formula; symmetry; functional; result
Cs2NaAcCl6; P2_1/c, No. 14; r2SCAN+rVV10; "magnitude of the Na quadrupole coupling constant 0.130 MHz; highest NQR transition frequency for Na 0.070 MHz; Vzz at the Ac nucleus 1.74 ×10²¹ V/m²; electric field gradient asymmetry η at the actinium nucleus 0.83"
Sc2Zr; C2/c, No. 15; r2SCAN; "average Sc Bader charge 0.97 e; average Zr Bader charge -1.93 e"